Calculated properties

* amorphous InGaZnO4 of low density (5.53 g/cm³), O atom (bonded to 1 In, 1 Ga and 1 Zn; 2.69 Å from the defect) at an O vacancy (charge 0; the missing O was bonded to 2 In and 1 Ga; nearest metals Ga at 1.8 Å, In at 1.8 Å, In at 2.7 Å, Ga at 2.9 Å and Zn at 3.3 Å): LAK on r2SCAN geometries (remark: such values missed their lab check; a learned potential made the glass) ¹⁷O C_Q -2.47 MHz